Computed values

crystal	space group	case	functional	remark	result
zinc-blende InP	F-43m	As on In's site, charge +1, spin 1/2, about Td symmetry, nucleus: P with 4 In at 2.56 to 2.57 Å, 4.23 Å from the atom with the most spin, mean of 12 alike	PBEsol on HSE06 geometries	the isotropic part lacks core polarization; in a test radical the isotropic part was over 25% off the all-electron value	A<sub>iso</sub>(³¹P) 19.9 MHz; ³¹P anisotropic hyperfine coupling constant b (A∥ = a + 2b) 3.55 MHz
ZrSSe (S-Zr-Se upward) stacked on GaSe in the AbbA BcA configuration	-	sites lettered from the bottom, anions in capitals, strained to a common lattice	rev-vdW-DF2	not checked against measurements	valence-band maximum (VBM) vs. vacuum above the slab -6.033 eV; CBM energy referenced to the top-surface vacuum level -5.370 eV